First-principles data

compound  symmetry  case  functional  remark  energy relative to the most stable terrace site [eV]
copper (Cu)  Fm3̄m, No. 225  N adatom on the (111) surface, unreconstructed, with the B step (close-packed, with a triangular microfacet), on the vicinal (332) surface with terraces 11.7 Å wide, one N per 7.6 Å of step, with N at the step, bonded to 1 Cu of the step's edge, 1 Cu of the terrace and 2 Cu of the step's foot  RPBE on rescaled PBEsol geometries  not checked against measurements  -0.08